{"formula": "pristine Mo(110) compared with an amorphous Si₃N₄ surface carrying 4.3 NH₂ and 4.3 NH groups per nm²", "case": "initial uptake of Mo(CO)6 after the inhibitor benzotriazole (100 Pa; a layer with a one-molecule gap in each cell wherever it stays), p_precursor = 10 Pa", "xc": "transition-state theory on rev-vdW-DF2//r2SCAN+rVV10 (no better than guessing on published processes)", "remark": "this method missed its lab check on sticking probabilities; first steps on ideal surfaces, not a film's selectivity; one patch of a glass that a learned potential made; the slab has a lower form; this approach missed its lab check on selectivity; uptake on Mo(110) may be too high; uptake on Si3N4 may be too high", "log10 of the uptake rate on Mo(110) over that on Si3N4 (150 °C)": 15.0, "log10 of the uptake rate on Mo(110) over that on Si3N4 (250 °C)": 12.9, "log10 of the uptake rate on Mo(110) over that on Si3N4 (350 °C)": 11.4}